TcK₂I₆ in #14 by r2SCAN+rVV10 -> elastic constant (C11) 19.7 GPa, elastic constant (C12) 10.2 GPa, elastic constant (C13) 13.4 GPa, elastic constant (C22) 19.1 GPa, elastic constant (C23) 12.5 GPa, elastic constant (C33) 20.8 GPa
Mo₄Y₃LaO₁₄ in #2 by r2SCAN+U shifted to the HSE06 gap -> refractive index at long wavelengths 2.39, electronic permittivity 5.72, refractive index at 589 nm 2.32, birefringence at long wavelengths 0.120, birefringence at 589 nm 0.141, onset of direct absorption at 1 per μm 1.17 eV
PtCoY₂Si₄ in #38 by DFT (r2SCAN) -> reflectance (450 nm) 44 %, reflectance (550 nm) 46 %, reflectance (633 nm) 44 %, reflectance (650 nm) 45 %
TiNiSr₂O₆ in #225 by r2SCAN+U -> electron effective mass 0.42 electron masses
AlBiSCl₄ in #82 by r2SCAN+SOC -> valence spin splitting 0.00 meV, conduction spin splitting 12 meV
Cr3B7O13F in F-43c by r2SCAN+U -> mean Bader basin volume (Cr) 12.7 Å³, mean Bader basin volume (B) 1.1 Å³, mean Bader basin volume (O) 11.8 Å³, mean Bader basin volume (F) 20.9 Å³
TlCdO₅As in #15 by r2SCAN shifted to the HSE06 gap -> refractive index at 589 nm (nearly perpendicular to the bc plane) 1.96, refractive index at 589 nm (along b) 2.05, refractive index at 589 nm (at 4° from c) 2.07
KCuAuBr6 in P1 by r2SCAN+U+rVV10 -> largest spin moment within a sphere 0.47 μB